Simulation summary

compound & symmetry & functional & result \\
\hline
Y2ScAl2In3N8 & Cmm2 & DFT (PBE) & highest Γ-point phonon frequency of the simulation cell 668.0 cm-1 \\
Al3GaTe4 & I-42m & PET-MAD-S 1.6 (machine-learned potential) & highest Γ-point phonon frequency of the simulation cell 327.6 cm-1 \\
Si3GeO8 & C2 & MACE-MPA-0 (machine-learned potential) & highest Γ-point phonon frequency of the simulation cell 1153 cm-1; alloy formation enthalpy from the P43212 parent compounds SiO2 and GeO2 3.987 meV/atom \\
CsRbH4P2O8 & Pm & MACE-MPA-0 (machine-learned potential) & highest Γ-point phonon frequency of the simulation cell 2752 cm-1 \\